First-principles data

Formula	Space group	Case	Theory	Remark	Result
monoclinic cadmium zinc telluride Cd₃ZnTe₄	#6	neutral cadmium monovacancy (V_Cd) (site 3 of 3), 32-site supercell, all Δμ = 0 relative to the elemental phases	r²SCAN	-	defect formation energy 2.82 eV
tetragonal Zn₂SnGeAs₄	#82	-	PBEsol+D3	-	energy of formation -0.14 eV/atom
orthorhombic potassium oxide KO	#64	(1 1 0) slab, film 9.6 angstroms in thickness	r2SCAN+D3(BJ)-ATM	-	computed band gap 1.94 eV
orthorhombic Zr-Ti-Nb-Bi compound Zr₄Ti₂NbBi	#38	-	r²SCAN	-	transverse speed of sound in a polycrystal 1.894 km/s; elastic Debye temperature 230.0 K
tetragonal Hf-Pt-Zn compound HfPt₉Zn₂	#123	neutral boron at an interstitial site (Bᵢ), simulation box of 24 atoms	HISS	-	density of states within about 0.4 eV of the Fermi level 0.367 states/eV per atom
Ta2Pd9Au	P4/mmm	neutral Pd vacancy (site 1 of 4), 24-atom cell, from the pure elements	r²SCAN	doubtful	defect formation energy 1.36 eV
cubic Ta-Co-In compound TaCo₂In	#225	tin at the indium position (Sn_In), 25% Sn doping	PBEsol	-	density of states within about 0.4 eV of the Fermi level 0.634 states/eV per atom; spin polarisation near the Fermi level -35.66 %; net spin moment of the cell 8.475 μB; largest spin moment on one atom 1.047 μB
triclinic scandium indium nitride ScInN₂	#1	neutral native scandium interstitial (Scᵢ), 24-site supercell, all Δμ = 0 relative to the elemental phases	PBEsol	doubtful: it relaxed to a cell whose proportions differ from the given one's by over 8%	defect formation energy 1.56 eV
tetragonal Ta-V-W compound TaVW₄	#123	(1 1 0) slab, film 8.9 angstroms in thickness	r²SCAN	-	work function 4.78 eV
monoclinic calcium vanadium oxide Ca₃V₂O₈	#12	palladium at the calcium position (Pd_Ca) (site 1 of 2), 1 out of 12	r²SCAN	-	net spin moment of the cell 2 μB; largest spin moment on one atom 1.362 μB
Sr2NiH5	I4mm	(100) surface, 5.2 Å film	HSE06	-	density of states within about 0.2 eV of the Fermi level 0.338 states/eV per atom
orthorhombic Ta-V-Ir-Co compound Ta₃VIr₂Co₄	#38	-	PBEsol	-	energy of formation -0.35 eV/atom
tetragonal iron tin germanide Fe₁₃SnGe₂	#123	-	r²SCAN	-	density of states within about 0.4 eV of the Fermi level 0.627 states/eV per atom; spin polarisation near the Fermi level -45.40 %; largest spin moment on one atom 2.814 μB; energy of mixing from Fe13Ge3 and Fe13Sn3 in the Pm-3m structure 8.889 meV/atom
hexagonal La-Pt-Pd compound LaPt₄Pd	#187	indium at the palladium position (In_Pd), 1 out of 6	SevenNet-0 (machine-learned potential)	-	substitution energy -0.27 eV
Co-Zn-Sn compound CoZnSn	-	(100) slab, around 10 Å in thickness, indices relative to the ordered structure's axes, outermost Co exchanged for Fe	LDA	-	density of states within about 0.2 eV of the Fermi level 0.843 states/eV per atom; spin polarisation near the Fermi level -27.15 %; largest spin moment on one atom 2.032 μB
tetragonal Sr₂Sb₂Te	#139	(1 0 1) slab, film 4.2 angstroms in thickness	r²SCAN	-	computed band gap 0.60 eV
Ge6STe5	P1	neutral Li interstitial, 24-atom cell	PBEsol	-	computed widest gap near the Fermi level 0.222 eV; computed gap between filled and empty levels 0.000 eV
NbAu2	P6/mmm	(11-20) surface, 11.6 Å film	HSE06	-	computed band gap 0.00 eV
hexagonal Na₃Ba₃AsSb₂	#189	-	PET-MAD-S 1.6 (machine-learned potential)	-	shear modulus (Hill average) 19.69 GPa; Young's modulus (Hill average) 48.00 GPa; elastic constant C11 48.76 GPa; elastic constant C12 15.66 GPa; elastic constant C13 17.04 GPa; elastic constant C33 60.39 GPa
trigonal zirconium titanium tin sulfide ZrTiSnS₆	#156	tantalum at the titanium position (Ta_Ti), 1 out of 4	r2SCAN+D3(BJ)	-	largest spin moment on one atom 0.215 μB
orthorhombic V-Ru compound V₅Ru	#65	-	r²SCAN	-	volume 13.2 Å³/atom
monoclinic Li₂SrCaMg₂Si₂N₆	#5	-	PBEsol	-	mean electron mass 0.38 m_e
tetragonal Ca-Mg-Au compound CaMgAu₂	#123	(1 1 0) slab, film 12.1 angstroms in thickness	HSE06	doubtful	density of states within about 0.2 eV of the Fermi level 0.428 states/eV per atom
ScVFe2	P4/mmm	(110) surface, 10.3 Å film	PBEsol	-	surface energy 2.30 J/m2